Formula & Space group & Case & Method & Remark & Result \\
\hline
AlSb (F-43m) with Zn on 3.12% of the Al sites (5.4×10²⁰ cm⁻³) & - & periodic array of neutral dopants, at the undoped r2SCAN+rVV10 lattice, no spin-orbit coupling & HSE06 on r2SCAN geometries & not checked against measurements & hole–dopant scattering potential (rms matrix element × cell volume) for states 0.51 Å⁻¹ apart and 0.21 eV from the band edge 63 eV Å³ \\
tin(IV) oxide (SnO$_{2}$) & P4$_{2}$/mnm & rutile-type structure, in tension along [110], other stresses relaxed & RPBE & - & σ$_{true}$ (tension, ε = 1%) 2.68 GPa; σ$_{true}$ (tension, ε = 2.5%) 6.28 GPa; σ$_{true}$ (tension, ε = 5%) 11.2 GPa; σ$_{true}$ (tension, ε = 7.5%) 14.6 GPa \\
zinc-blende SiGe & - & silicon-site iron (Fe$_{Si}$), an ordered alloy, charge 0, spin 2, about C3v symmetry, nucleus: Ge with 4 Si at 2.39 to 2.40 Å, 6.06 Å from the atom with the most spin, mean of 6 alike & PBEsol on HSE06 geometries & not a gapped ground state in this method; the isotropic part lacks core polarization & isotropic component of the germanium-73 hyperfine tensor -1.54 MHz; anisotropic ⁷³Ge hyperfine coupling constant b (A∥ = a + 2b) -0.30 MHz \\
Al$_{3}$Ir & P6$_{3}$/mmc & suspended 0.46 nm diameter [10-10]-oriented nanowire, 8 atoms per repeat, as Al6Ir2 & DFT (r2SCAN) & partly reconstructed from the ideal cut; magnetic here, unlike the bulk, perhaps spuriously & maximum magnetic moment per atomic site 0.12 Bohr magnetons; min. on-site moment μ$_{min}$ (negative if antiparallel to μ$_{max}$) 0.05 Bohr magnetons; signed sum of atomic magnetic moments in the 8-atom cell 0.54 Bohr magnetons \\
metallic silver (Ag) & Fm-3m & C–vacancy complex, C next to 6 Ag, including the vacancy's formation, C taken from CH4 with release of H2 & r2SCAN+rVV10 on rescaled r2SCAN geometries & not checked against measurements; a site further from the vacancy may bind it more & solution energy E$_{sol}$ excluding zero-point energy 6.21 eV; energy of solution corrected for zero-point vibrations using r2SCAN frequencies 5.62 eV \\
reaction Al(CH3)2Cl* → Al(CH3)Cl* + CH3* on Al-terminated γ-TiAl(110) precovered with 4.4 N(CH3)2 per nm² & - & 1.37 nm² cell & harmonic transition-state theory on r2SCAN+rVV10//rev-vdW-DF2 & the same calculation in rev-vdW-DF2 missed its lab check on clean surfaces' barriers; the slab's lower magnetic state isn't used; may be too fast, as any rise to the separated fragments isn't counted & 200 °C forward rate constant, log10(k/s⁻¹) 0.6; 300 °C forward rate constant, log10(k/s⁻¹) 2.2; 400 °C forward rate constant, log10(k/s⁻¹) 3.2; log10 of the reactive uptake coefficient at 300 °C, excluding site blocking by the layer -10.1 \\
Y-substituted Pbca Hf$_{0.5}$Zr$_{0.5}$O$_{2}$ (antipolar orthorhombic), Y/(all cations) = 12.5%, compensating O vacancy site fraction = 3.12% & - & clamped to the polar phase's (111) plane at 0% biaxial strain, in its own lowest orientation, one quasi-random Hf14Zr14Y4O62 cell & HSE06 on r2SCAN+rVV10 geometries & not checked against measurements & computed E$_{gap}$ (counting any defect levels) 5.3 eV \\
fluorinated m-HfO$_{2}$(-111), F areal density 18.3 × 10¹⁴ cm⁻² & - & ligand transfer F* + SnCl2 → Cl* + SnFCl, which hands Cl to a top Hf atom (originally bonded to 5 F and 3 O), 1.31 nm² cell & ωB97M-V//r2SCAN+rVV10 & r2SCAN+rVV10 missed its lab check on barriers; a lower path may exist; the barrier may be largely the molecule's release from another site; the products lie above the transition state; the saddle covers only part of the step; the starting site has a lower form; the surface is metastable, as it has a lower form & intrinsic activation energy (relative to the adsorbed reactant) 0.87 eV; energy of the transition state relative to the isolated reactants -0.34 eV \\